DFT results

We ran SevenNet-l3i5 (machine-learned potential) on GaAl5N6 (P31m) (-2% biaxial strain in the (11-20) plane) and found that its energy relative to the unstrained cell is 10.40 meV/atom and its mean in-plane stress, positive in tension is -7.832 GPa.
We ran r2SCAN on monoclinic Au3KS2 (C2/m) (remark: doubtful) and found that its hole mass (harmonic mean over directions) is 0.373 m_e.
We ran HSE06@PBE on pyrargyrite (Ag3SbS3) (biaxially strained by +2.4% in the (0001) plane) and found that its computed band gap is 1.16 eV. Experiment gives unstrained Ag3SbS3 (pyrargyrite, R3c) an optical gap of 1.93 eV (single crystal, 300 K, synthetic crystal, absorption edge).
When monoclinic Nb3TaAs2P2 (Cm) is calculated with PBE, the volume is 16.9 Å³ per atom.